DFT results

compound	symmetry	case	method	remark	result
γ-TiAl	P4/mmm, No. 123	silver-for-titanium substitution, 1 in 16	TASK	-	density of states within about 0.4 eV of the Fermi level 0.701 states/eV per atom
AlB2-type MgB2	-	scandium-for-magnesium substitution, 1 in 24	SevenNet-l3i5 (machine-learned potential)	-	substitution energy -2.1 eV
MoPt	P4/mmm	(101) surface, 4.5 Å film	PBEsol	-	surface energy 2.4 J/m²
Rh6CoPt2	C2/m	-	MACE-MPA-0 (machine-learned potential)	-	bulk modulus 266 GPa
trigonal InGaTe2	P3m1, No. 156	sheet, 2 layers	HSEsol	-	theoretical smallest direct gap 1.544 eV
Cd5HgS6	P2	Cl substituting for S (next to 4 Cd), 1 in 12	PBEsol	-	substitution energy 0.4 eV
rhombohedral Pd2Sn4Sb(0001) surface	R-3m, No. 166	9.5 Å film	OFR2	-	work function 4.1 eV
Li3Al2GaO6	C2/m	-	HSE06	doubtful: it includes the strain energy of another functional's geometry	energy of mixing from LiAlO2 and LiGaO2 in the R-3m structure 7.719 meV/atom
orthorhombic Mg5PdZn2	Fmmm, No. 69	neutral vacant palladium site, 32-atom cell, from the pure elements	r2SCAN+SOC	doubtful: it includes the strain energy of another functional's geometry	formation energy 2.0 eV
orthorhombic Mg8Au3Bi2(010) surface	Cmmm, No. 65	7.3 Å film	PBEsol	-	surface energy 0.6 J/m²
tetragonal BaRhIrSn2	P4/nmm, No. 129	-	OFR2	-	density of states within about 0.2 eV of the Fermi level 0.751 states/eV per atom
K3CoN6O12	Fm-3	-	DSH	-	theoretical widest gap near the Fermi level 7.255 eV; theoretical gap between filled and empty levels 7.255 eV